Calculations on a vacancy–B defect pair (V_O–B_Mg) in rock-salt magnesia (charge 0, spin 1/2, about Cs symmetry, nucleus: Mg with 5 O at 2.04 to 2.11 Å, 3.9 Å from the atom with the most spin) with DD-PBE0 on HSE06 geometries (remark: the isotropic part lacks core polarization) yield an isotropic ²⁵Mg hyperfine coupling a of -25.0 MHz and an axial ²⁵Mg hyperfine coupling b (A∥ = a + 2b) of -1.62 MHz.